First-principles data

crystal; case; functional; remark; Ru 3d5/2 core-electron binding energy (CEBE) from E_F on a scale anchored to one measured line [eV]; Ru 3d5/2 core-level shift with respect to the substrate line [eV]; initial-state term of ΔE_B(Ru 3d5/2) relative to the substrate line [eV]; final-state (screening) contribution to the Ru 3d5/2 binding energy shift from the substrate line [eV]
Ru(0001), with a quarter layer of O in hcp hollows (2×2); "surface Ru atom (bonded to H and 9 Ru; 1.2 Å below the adsorbate-free surface's top heavy atom) beside intact adsorbed GaMe3, coverage 0.99 per nm²"; r²SCAN ΔSCF on r²SCAN+rVV10 geometries; "its lab check passed, but had no case like this; at best metastable, as a reacted form is lower"; 279.58; -0.41; -0.38; -0.03